Calculated properties

[DFT-PBEsol] Al [Fm-3m], Pt on Al's site at the 1/2⟨110⟩ 60° dislocation, Burgers vector 1/2⟨110⟩, line along ⟨110⟩, glide plane (111), one defect per 8.5 Å of line: distance between Pt and its closest neighboring atom at the core = 2.64 Å, Löwdin charge on Pt at the dislocation core = 0.47 e, distance of the lowest-energy site from the dislocation core centre = 2.9 Å, excess Voronoi volume of its most stable site in the clean dislocation core = -2.3 %